Task: estimate the vdW-DF3-opt2 result for RbCsI2O6 (#6).
Answer: volume 19 Å3/atom

Task: estimate the LDA result for MnPdCuGe2 (#119).
Answer: formation enthalpy 0.1 eV per atom

Task: estimate the HSE06 result for Sr3InO (#221) (ε_biax = -2% in the (001) plane).
Answer: theoretical energy gap 0.0 eV

Q: What does GGA-PBEsol give for Ge8SnSi (Cm)?
A: The N(E) within ~0.4 eV of EF is 0.055 states/eV per atom and the mixing energy relative to Ge4Si and Ge4Sn in the C2/m structure is 7.416 meV per atom.

Q: What does HSE06 give for BaSi6N8O (Imm2) (at 6 GPa)?
A: The theoretical min. direct gap is 5.707 eV.

Task: estimate the GGA-PBEsol result for ScPbIO6 (#149).
Answer: C13 55.06 GPa, C33 96.85 GPa, C44 37.30 GPa, νH 0.322, polycrystalline P-wave velocity 4.854 km/s and transverse acoustic velocity vT in polycrystalline form 2.489 km/s

Q: What does HISS give for 1T-vanadium diselenide ([1-100], [11-20] shear strain component = +4.5%) (remark: doubtful: the cells may be in different spin or electronic states, so their differences needn't come from the stated change)?
A: The highest spin moment of any atom is 1.514 μB.

Task: estimate the r²SCAN result for FeCu4S4 (#121) (+3% axial strain along [001] at fixed cross-section).
Answer: lowest q = 0 optical phonon frequency ν_opt (minus sign if imaginary) 86.28 cm-1

Q: What does r²SCAN-L give for hexagonal Sc3In (P63/mmc)?
A: The N(E) within ~0.2 eV of EF is 1.865 states/eV per atom.

Q: What does BLYP give for BaPdO3 (#186) (+1.2% [11-20] uniaxial strain)?
A: The theoretical min. direct gap is 1.483 eV.

Task: estimate the GGA-PBEsol result for Li3HF2 (#164).
Answer: formation enthalpy -2.1 eV per atom

Task: estimate the PET-OMAD-S (machine-learned potential) result for GaAl2SbAs2 (#44).
Answer: formation enthalpy -0.3 eV per atom

Q: What does HSE06 give for Cs2SrSn2Se3S (#8)?
A: The volume is 35 Å3/atom.

Task: estimate the PET-MAD-S 1.6 (machine-learned potential) result for Lu2ScF9 (#148).
Answer: formation enthalpy -4.3 eV per atom

Q: What does r²SCAN give for HgZn3SeTe3 (#160) (at a pressure of 1 GPa)?
A: The theoretical min. direct gap is 0.302 eV.

Q: What does r²SCAN give for Mg2Pb2SnS5 (R3m) (at 3 GPa)?
A: The lowest q = 0 optical phonon frequency ν_opt (minus sign if imaginary) is 38.94 cm-1.